DFT results

ScNiCu4 [F-43m, No. 216] by DFT (r2SCAN) → ħω_p 4.50 eV, RMS Fermi velocity 3.49 ×10⁵ m/s, product of electrical resistivity ρ and carrier mean free path λ 10.2 ×10⁻¹⁶ Ω m²
Ta6Mo5Zn [Immm] by DFT (r2SCAN) → ħω_p 4.27 eV, RMS Fermi velocity 4.20 ×10⁵ m/s, product of electrical resistivity ρ and carrier mean free path λ 12.6 ×10⁻¹⁶ Ω m², ωp,min 3.81 eV, Drude plasma energy (maximum over directions) 4.52 eV, product of bulk resistivity and mean free path (ρ0λ) along the optimal axis 10.8 ×10⁻¹⁶ Ω m²
TiNi6In [P-6m2, No. 187] by DFT (r2SCAN) → ħω_p 2.38 eV, RMS Fermi velocity 1.94 ×10⁵ m/s, product of electrical resistivity ρ and carrier mean free path λ 19.1 ×10⁻¹⁶ Ω m², ωp,min 1.98 eV, Drude plasma energy (maximum over directions) 3.03 eV, product of bulk resistivity and mean free path (ρ0λ) along the optimal axis 11.1 ×10⁻¹⁶ Ω m²
NpSi3 [Pm-3m, No. 221] by DFT (r2SCAN) → ħω_p 3.17 eV, RMS Fermi velocity 3.64 ×10⁵ m/s, product of electrical resistivity ρ and carrier mean free path λ 19.1 ×10⁻¹⁶ Ω m²
TiTa3Ga2C2 [P3m1, No. 156] by DFT (r2SCAN) → ħω_p 4.00 eV, RMS Fermi velocity 4.89 ×10⁵ m/s, product of electrical resistivity ρ and carrier mean free path λ 16.3 ×10⁻¹⁶ Ω m², ωp,min 2.75 eV, Drude plasma energy (maximum over directions) 4.50 eV, product of bulk resistivity and mean free path (ρ0λ) along the optimal axis 13.4 ×10⁻¹⁶ Ω m²
Sc2AuSn [I4/mmm, No. 139] by DFT (r2SCAN) → ħω_p 4.39 eV, RMS Fermi velocity 4.89 ×10⁵ m/s, product of electrical resistivity ρ and carrier mean free path λ 14.4 ×10⁻¹⁶ Ω m², ωp,min 3.68 eV, Drude plasma energy (maximum over directions) 4.71 eV, product of bulk resistivity and mean free path (ρ0λ) along the optimal axis 12.8 ×10⁻¹⁶ Ω m²
Sc3RuC3 [Cmcm, No. 63] by DFT (r2SCAN) → ħω_p 2.68 eV, RMS Fermi velocity 2.34 ×10⁵ m/s, product of electrical resistivity ρ and carrier mean free path λ 18.0 ×10⁻¹⁶ Ω m², ωp,min 1.83 eV, Drude plasma energy (maximum over directions) 3.42 eV, product of bulk resistivity and mean free path (ρ0λ) along the optimal axis 10.9 ×10⁻¹⁶ Ω m²
Y2Pd2Sn [Immm, No. 71] by DFT (r2SCAN) → ħω_p 3.10 eV, RMS Fermi velocity 4.77 ×10⁵ m/s, product of electrical resistivity ρ and carrier mean free path λ 26.2 ×10⁻¹⁶ Ω m², ωp,min 2.16 eV, Drude plasma energy (maximum over directions) 3.64 eV, product of bulk resistivity and mean free path (ρ0λ) along the optimal axis 19.2 ×10⁻¹⁶ Ω m²
Ta2NbMo3 [P4/mmm] by DFT (r2SCAN) → ħω_p 7.58 eV, RMS Fermi velocity 8.26 ×10⁵ m/s, product of electrical resistivity ρ and carrier mean free path λ 7.48 ×10⁻¹⁶ Ω m², ωp,min 6.79 eV, Drude plasma energy (maximum over directions) 7.95 eV, product of bulk resistivity and mean free path (ρ0λ) along the optimal axis 6.84 ×10⁻¹⁶ Ω m²
NiAuIn4 [P4/mmm] by DFT (r2SCAN) → ħω_p 7.01 eV, RMS Fermi velocity 10.8 ×10⁵ m/s, product of electrical resistivity ρ and carrier mean free path λ 11.1 ×10⁻¹⁶ Ω m², ωp,min 6.55 eV, Drude plasma energy (maximum over directions) 7.23 eV, product of bulk resistivity and mean free path (ρ0λ) along the optimal axis 10.5 ×10⁻¹⁶ Ω m²
Hf6Cu7Zn16 [Fm-3m] by DFT (r2SCAN) → ħω_p 2.49 eV, RMS Fermi velocity 2.78 ×10⁵ m/s, product of electrical resistivity ρ and carrier mean free path λ 28.6 ×10⁻¹⁶ Ω m²
BaZn4Sn3 [P4/mmm] by DFT (r2SCAN) → ħω_p 4.06 eV, RMS Fermi velocity 7.17 ×10⁵ m/s, product of electrical resistivity ρ and carrier mean free path λ 22.7 ×10⁻¹⁶ Ω m², ωp,min 3.25 eV, Drude plasma energy (maximum over directions) 4.41 eV, product of bulk resistivity and mean free path (ρ0λ) along the optimal axis 20.1 ×10⁻¹⁶ Ω m²
ErTl [Pm-3m, No. 221] by DFT (r2SCAN) → ħω_p 4.87 eV, RMS Fermi velocity 5.73 ×10⁵ m/s, product of electrical resistivity ρ and carrier mean free path λ 15.6 ×10⁻¹⁶ Ω m²
Mg7Ag [Fm-3m, No. 225] by DFT (r2SCAN) → ħω_p 7.40 eV, RMS Fermi velocity 10.2 ×10⁵ m/s, product of electrical resistivity ρ and carrier mean free path λ 9.73 ×10⁻¹⁶ Ω m²
ScGa2Al3 [C2/c, No. 15] by DFT (r2SCAN) → ħω_p 5.63 eV, RMS Fermi velocity 7.36 ×10⁵ m/s, product of electrical resistivity ρ and carrier mean free path λ 12.4 ×10⁻¹⁶ Ω m², ωp,min 5.08 eV, Drude plasma energy (maximum over directions) 6.33 eV, product of bulk resistivity and mean free path (ρ0λ) along the optimal axis 10.0 ×10⁻¹⁶ Ω m²
BaZn2Ge2 [P4/nmm] by DFT (r2SCAN) → ħω_p 4.84 eV, RMS Fermi velocity 8.79 ×10⁵ m/s, product of electrical resistivity ρ and carrier mean free path λ 20.6 ×10⁻¹⁶ Ω m², ωp,min 2.06 eV, Drude plasma energy (maximum over directions) 5.75 eV, product of bulk resistivity and mean free path (ρ0λ) along the optimal axis 15.3 ×10⁻¹⁶ Ω m²